Simulation summary

Compound  Space group  System  Theory  Remark  Result  lab value
FeSn2Y6  P-62m  (10-10) slab, 7.0 Å thin film  PBEsol  -  D(E) averaged from about 0.2 eV below to about 0.2 eV above EF 1.071 states/eV per atom; spin polarization near EF -0.84 %  -
FeSc4Te  C2/c  -  SevenNet-l3i5 (machine-learned potential)  -  volume 21.5 Å3/atom  -
BaRhGe3  I4mm  (100) surface, 6.8 Å film  PBEsol  -  vacuum work function 3.62 eV  -
GaMgNiRu  F-43m  neutral V(Ni), 32-atom host supercell, chemical potentials taken from the elemental phases  PBEsol  doubtful  formation energy 1.21 eV  -
Se2Te6TiZr3  P2/m  2D sheet, number of layers: 1  r²SCAN+D3(BJ)  -  average nearest-neighbor distance 2.766 Å; vertical distance between the top and bottom atoms 3.713 Å; cell length a 3.890 Å; unit-cell parameter b 13.48 Å  -
As2BiLa4Te  P2/m  -  AM05  -  D(E) averaged from about 0.4 eV below to about 0.4 eV above EF 0.349 states/eV per atom  -
K2HgSnSe4  I-42m  neutral Hg vacancy, 32-atom cell  HISS  -  calculated width of the largest electronic gap close to EF 1.567 eV; calculated highest occupied to lowest unoccupied eigenvalue gap 0.906 eV; net spin magnetic moment per cell 2 μ_B; largest local magnetic moment (spin contribution) 0.350 μ_B  undoped K2HgSnSe4 (tetragonal): band gap = 2.01 eV
Ag7Cr  Fm-3m  -  PBEsol+DMFT  -  largest paramagnetic-state d-shell local moment at long times 4.627 μ_B; highest instantaneous on-site magnetic moment of the d electrons 4.670 μ_B  -
Ta6CrRu  I4/mmm  (100) surface, 6.7 Å film  vdW-DF-cx  doubtful: it includes the strain energy of another functional's geometry  surface energy 3.27 J m-2  -
RhTeCl  C2/m  sheet, 2 layers  r²SCAN+rVV10  -  EA 4.45 eV  -
Ag3Cd3Mg2  P-6m2  neutral Ag(Mg) (site 2 of 2), 24-atom host supercell, chemical potentials taken from the elemental phases  PET-MAD-S 1.6 (machine-learned potential)  -  formation energy 0.37 eV  -
GaAlAs2  Imm2  (100) surface, 7.4 Å film  PBEsol  -  surface energy 0.49 J m-2  -
Bi4CeLaLi6  C2/m  -  MACE-MPA-0 (machine-learned potential)  -  E_form -0.70 eV atom⁻¹  -
PdPt2  I4/mmm  neutral V(Pt), 27 atoms per supercell  HSE12  -  D(E) averaged from about 0.4 eV below to about 0.4 eV above EF 0.917 states/eV per atom  -
Mg2Sn2Sr  Cmme  Ge(Sn) (4-fold site), 1-in-12 replacement  r2SCAN  doubtful: it includes the strain energy of another functional's geometry  substitutional energy 0.17 eV  -
CrB-type SrGe  Cmcm  Ca substituting for Sr, 1 in 16  r2SCAN  -  D(E) averaged from about 0.4 eV below to about 0.4 eV above EF 0.338 states/eV per atom  -